- FrCdICl2 (P4/mmm): PET-MAD-S 1.6 (machine-learned potential) (remark: doubtful: the cell and its end members may not have kept one structure) energy of mixing ΔE_mix (reference states: FrCdCl3 and FrCdI3, both in space group Pm-3m) 38.83 meV atom⁻¹